Computed values

ordinary As-As bond with an additional fluorine atom close to the interface between an Al2O3 overlayer and As-terminated GaAs(001), distance from interface 1 1.0 Å, within GaAs, upper (001) face ending in As and adjoining Al2O3 by hybrid DFT (HSE06) (remark: one site in one model; the passivant doesn't stay bonded at the defect; the defect moves or rebonds away from this site; includes a wider rearrangement of the stack; not checked against measurements) → Eb(F) at constant q = -1 (vs. free F atom, Eb > 0 means bound) 6.08 eV, binding energy relative to an isolated F atom (positive if bound) with the Fermi level at the valence band maximum of GaAs 4.55 eV, energy cost of removing the bound F as a free atom with EF at mid-gap of GaAs 5.17 eV, F binding energy relative to the gas-phase atom (positive when bound, electron chemical potential at the GaAs CBM) 5.80 eV
gallium dangling bond back-bonded to three N atoms with an F atom added, near the interface of Si3N4 on the polar faces of Al0.25Ga0.75N, 0.6 Å into Al0.25Ga0.75N from its metal-face (0001) plane, which forms interface 1 with Si3N4 by HISS (remark: one site in one model; the site was built around H, so may be tight; a lower structure may be missing; the passivant also bonds to other atoms; not checked against measurements) → Eb(F) at constant q = 0 (vs. free F atom, Eb > 0 means bound) 6.32 eV, energy cost of removing the bound F as a free atom with EF at mid-gap of Al0.25Ga0.75N 5.24 eV
SiO2/Si(110), Si dangling bond (backed by three Si, a centre of the Pb family) with added F near the interface, d_int = 0.9 Å (in Si, from interface #2) by hybrid DFT (HSE06) (remark: one site in one model; the site was built around H, so may be tight; a lower structure may be missing; not checked against measurements) → Eb(F) at constant q = 0 (vs. free F atom, Eb > 0 means bound) 5.29 eV, F binding energy with respect to the isolated atom, Fermi energy at the valence-band edge of Si (positive if binding is favourable) 5.13 eV, Eb vs. free F atom (EF at Si midgap, positive if bound) 5.29 eV, BE relative to gas-phase atomic F (EC − EF = 0 in Si, positive = favorable binding) 5.29 eV
an N dangling bond (backed by two Ga and one Al) with added F near the interface of SiO2 on the polar faces of Al0.25Ga0.75N, 1.1 Å into the Al0.25Ga0.75N from interface 2, the N face, (000-1), of Al0.25Ga0.75N against SiO2 by HISS (remark: one site in one model; the site was built around H, so may be tight; a lower structure may be missing; not checked against measurements) → Eb(F) at constant q = 0 (vs. free F atom, Eb > 0 means bound) 2.05 eV, binding energy relative to an isolated F atom (positive if bound) with the Fermi level at the valence band maximum of Al0.25Ga0.75N 2.05 eV, energy cost of removing the bound F as a free atom with EF at mid-gap of Al0.25Ga0.75N 1.95 eV
V_O with added F near the a-La2O3/a-SiO2 interface, at a depth of 1.8 Å in amorphous La2O3 from interface 1 by DFT (r2SCAN) (remark: one site in one model; a nearby site is lower; a lower state of another sort isn't counted; includes a wider rearrangement of the stack; not checked against measurements) → Eb(F) at constant q = +1 (vs. free F atom, Eb > 0 means bound) 7.55 eV
Si dangling bond (backed by three O) with added F near the interface of SiO2 on Si0.5Ge0.5(001) strained to Si, at a depth of 3.2 Å in amorphous SiO2 from interface 2 by DFT (r2SCAN) (remark: one site in one model; the site was built around H, so may be tight; a lower structure may be missing; not checked against measurements) → Eb(F) at constant q = 0 (vs. free F atom, Eb > 0 means bound) 7.04 eV, binding energy relative to an isolated F atom (positive if bound) with the Fermi level at the valence band maximum of Si0.5Ge0.5 7.04 eV, energy cost of removing the bound F as a free atom with EF at mid-gap of Si0.5Ge0.5 7.04 eV, F binding energy relative to the gas-phase atom (positive when bound, electron chemical potential at the Si0.5Ge0.5 CBM) 7.04 eV